Formula & Space group & System & Method & Remark & Result \\
\hline
amorphous InGaZnO4 quenched at 270 K/ps & - & O atom (bonded to 3 Ga; 3.04 Å from the defect) at an O vacancy holding two H (charge 0; as two H on metals; the missing O was bonded to 3 Zn; nearest metals Zn at 1.6 Å, Zn at 2.1 Å, Zn at 2.3 Å, Zn at 3.1 Å and In at 3.7 Å) & r2SCAN & such values missed their lab check; a learned potential made the glass & ¹⁷O QCC (C_Q) 5.26 MHz; EFG tensor asymmetry 0.40 \\
cyclo[C(CHC)CHCHCHCHCH]* + * → cyclo[C(CHC)CHCCHCHCH]* + H* over Ru(0001) & - & - & rev-vdW-DF2 & not checked against measurements & reaction energy E_rxn, non-interacting separate adsorbates 0.30 eV \\
a-SiCN:H (39 at.% H, Si36N22C28H54) & - & reaction Si-N + NH3 → Si-NH2 + H-N of one molecule with one Si-N bond, lowest-lying among such bonds considered & rev-vdW-DF2 on r2SCAN+rVV10 geometries & the same calculation in r2SCAN+rVV10 missed its lab check on reaction energies; the glass is a bond-switching model & reaction energy relative to the gas-phase molecule and the pristine glass (negative = exothermic) -0.92 eV \\
surface reaction Ti(C2H5)Cl3(a) → TiCl3(a) + C2H5(a) over Al-terminated TiAl(110) (γ phase) & - & - & rev-vdW-DF2 & this method missed its lab check & ETS − EIS, with the adsorbed reactant as initial state 0.67 eV \\
otherwise H-terminated Si(001)-2×1 & - & band of the umbrella of GeH3 bonded to Si (2 modes per cell) at the reacting site after the step Ge2H6(g) → GeH3* + GeH3* (at the two atoms of one dimer (bare Si and bare Si)), cell covering 2.4 square nanometres & r2SCAN+rVV10 & the product may have lower forms & lowest harmonic frequency in the band 765 cm^-1; ω_harm (highest mode of the band) 781 cm^-1; harmonic frequency ω seen with the IR field perpendicular to the surface plane 781 cm^-1; harmonic frequency for in-plane polarization 765 cm^-1 \\
SiN:H (amorphous, H content 20 at.%, model Si44N62H26) & - & one CH4 molecule, at the bottleneck of one simulation cell, in a ring of 6 Si and 6 N, centered 1.58 Å from the nearest atom of the unperturbed glass, shortest contact H–H 1.75 Å & transition-state theory on r2SCAN+rVV10 & not checked against measurements; the glass is a bond-switching model; uncertain by an order of magnitude or more; a real film may be far more permeable & log_10 of the 25 °C dilute-gas permeability through that cell, expressed in mol s⁻¹ m⁻¹ Pa⁻¹ -90.3; log_10 of the 200 °C dilute-gas permeability through that cell, expressed in mol s⁻¹ m⁻¹ Pa⁻¹ -62.7; log_10 of the 400 °C dilute-gas permeability through that cell, expressed in mol s⁻¹ m⁻¹ Pa⁻¹ -48.8 \\
GaN & P63mc & ordered alloy with Si on 1 of 8 N sites, wurtzite structure, neutral Ga8N7Si cell of symmetry P3m1, in tension along [0001], other stresses relaxed & PBEsol & - & true tensile stress at 1% strain 2.79 GPa; true tensile stress at 2.5% strain 6.93 GPa; true tensile stress at 5% strain 13.4 GPa; true tensile stress at 7.5% strain 18.5 GPa; true tensile stress at 8.8% strain 20.2 GPa; true tensile stress at 10% strain 21.3 GPa \\
Ga in place of one Ni atom in the top plane of the Ni-terminated δ-Ni2Si(100) surface & - & axes b < a < c & RPBE on rescaled rev-vdW-DF2 geometries & the same calculation in rev-vdW-DF2 missed its lab check on pure metals; the clean slab may be magnetic & E_sub (Ga from GaH3(g) − 3/2 H2(g), Ni to FM bulk Ni) -1.34 eV \\
unpassivated MgO(100) surface & - & etch step *Mg + *OH + HF(g) → *Mg-F + H2O(g) (HF turning OH into H2O; once the site has reacted with 1 HF), computational cell spanning 1.41 nm² in the surface plane & r2SCAN+rVV10 & - & ΔZPE_ads (before reaction) 0.07 eV; ΔE_ZPE (separated reactants → separated products) 0.00 eV \\
amorphous 1:3:6 indium-gallium-zinc oxide & - & O atom (neighbours Ga at 1.82 Å (which has 3 O), Zn at 1.88 Å (3 O), Zn at 1.94 Å (4 O); 3.16 Å from the defect) at an O vacancy holding one H (charge 0; as H on metal; the missing O was bonded to 1 Ga and 3 Zn; nearest metals Ga at 1.8 Å, Zn at 1.9 Å, Zn at 2.4 Å, Zn at 2.7 Å and Ga at 2.9 Å) & HSE06 on r2SCAN geometries & a learned potential made the glass; it may ionize in a larger cell; this form is never the stable one in HSE06 & s contribution to the local spin moment in the PAW sphere 0.009 electrons; p-orbital spin population in the atom's PAW sphere 0.068 electrons \\
a-TiO2 (4.1 OH/nm²) & - & reaction O-H* + MoO2Br2 → O-MoO2Br* + HBr, 1.46 nm² supercell, gas pressure 10 Pa & transition-state theory on rev-vdW-DF2//r2SCAN+rVV10 & this method missed its lab check on sticking probabilities; a higher saddle may lie on the way; a lower path may exist; one patch of a glass that a learned potential made & log10 of the site-normalised net rate (s⁻¹) at 150 °C, parallel reactions not considered 4.2; log10 of the site-normalised net rate (s⁻¹) at 250 °C, parallel reactions not considered 4.0; log10 of the site-normalised net rate (s⁻¹) at 350 °C, parallel reactions not considered 3.4; log10 of the site-normalised net rate (s⁻¹) at 450 °C, parallel reactions not considered 2.9 \\
splitting of chemisorbed SiH2OCH3 into adsorbed SiHOCH3 and a hydrogen adatom on Si-terminated TaSi2(10-12) & - & - & harmonic transition-state theory on rev-vdW-DF2 & this method missed its lab check on barriers; the surface itself rearranges & base-10 logarithm of the forward reaction rate constant in s⁻¹ at 200 °C 10.2; base-10 logarithm of the forward reaction rate constant in s⁻¹ at 300 °C 10.7; base-10 logarithm of the forward reaction rate constant in s⁻¹ at 400 °C 11.1; log₁₀(k_−1/s⁻¹), reverse step, per site with θ = 1 for each reacting adsorbate, T = 300 °C 8.9 \\